First-principles data

Calculations on the Ni20Ga3B6(100) surface (Fm-3m) (spin-unpolarized) with RPBE yield a surface energy of 1.96 J m-2.

Calculations on the (101) surface of CaAuIn (Pnma) with r²SCAN+rVV10 yield a surface energy of 0.92 J m-2.

Calculations on the (22-1) surface of Ce2Cu2Zn (C2/m) with DFT-r2SCAN yield a surface energy of 1.07 J m-2.

Calculations on the chalcopyrite-type BeSiP2(211) surface with DFT-r2SCAN yield a surface energy of 1.28 J m-2.

With DFT-r2SCAN, we obtain for the ThPd2Si2(102) surface (I4/mmm) a surface energy of 1.58 J m-2.

Calculations on the (0001) surface of Hf4Al3 (P6/mmm) with DFT-r2SCAN yield a surface energy of 2.01 J m-2.

Calculations on the (001) surface of Na2TaNiSe4 (C2/c) with r²SCAN+rVV10 yield a surface energy of 0.21 J m-2.

With r²SCAN+rVV10, we obtain for the InTeS2(01-15) surface (R-3m) a surface energy of 0.19 J m-2.

Calculations on the (102) surface of FePt2 (I4/mmm) with DFT-r2SCAN yield a surface energy of 1.96 J m-2.

With DFT-r2SCAN, we obtain for the Zr8O3N2(01-12) surface (R-3m) a surface energy of 1.49 J m-2.

With DFT-r2SCAN, we obtain for the Na3Li(011) surface (Immm) a surface energy of 0.26 J m-2.

With DFT-r2SCAN, we obtain for the (110) surface of RuIn32As7P24 (P1) a surface energy of 0.66 J m-2.

Calculations on the Ti2InC MAX phase(20-21) surface with DFT-r2SCAN yield a surface energy of 1.97 J m-2.

With DFT-r2SCAN, we obtain for the YWN2(100) surface (P-1) (remark: perhaps lowered by a distortion) a surface energy of 1.65 J m-2.

With DFT-r2SCAN, we obtain for the (01-12) surface of Zn5Al7 (P-3m1) a surface energy of 0.84 J m-2.

With DFT-r2SCAN, we obtain for the La3Sc5O12(110) surface (Ia-3d) a surface energy of 1.66 J m-2.